DFT results

HSE run on rhombohedral AlF3, substitutional O on the F site finished: nearest-neighbour O–Al distance, charge state +1 = 2.03 Å, O displacement from the ideal lattice site, charge state +1 = 0.12 Å, nearest-neighbour O–Al distance, charge state 0 = 1.86 Å, O displacement from the ideal lattice site, charge state 0 = 0.08 Å, nearest-neighbour O–Al distance, charge state -1 = 1.68 Å, O displacement from the ideal lattice site, charge state -1 = 0.10 Å
DD-RSH-CAM run on ordered Ga0.125Al0.875N in Cm, monoclinic, substitutional O on the N site, an ordered alloy, on the 4b site with 3 Al + 1 Ga neighbours at a mean 1.90 Å finished: nearest-neighbour O–Al distance, charge state +1 = 1.92 Å, O displacement from the ideal lattice site, charge state +1 = 0.03 Å, nearest-neighbour O–Al distance, charge state -1 = 1.75 Å, O displacement from the ideal lattice site, charge state -1 = 0.82 Å
DD-RSH-CAM run on ordered In0.75Al0.25As in P-43m, cubic, substitutional O on the As site, an ordered alloy finished: nearest-neighbour O–Al distance, charge state +1 = 1.86 Å, O displacement from the ideal lattice site, charge state +1 = 0.14 Å, nearest-neighbour O–Al distance, charge state -1 = 1.73 Å, O displacement from the ideal lattice site, charge state -1 = 0.81 Å
DD-RSH-CAM run on zinc-blende AlAs in F-43m, interstitial O finished: nearest-neighbour O–Al distance, charge state 0 = 1.68 Å, nearest-neighbour O–Al distance, charge state -2 = 1.96 Å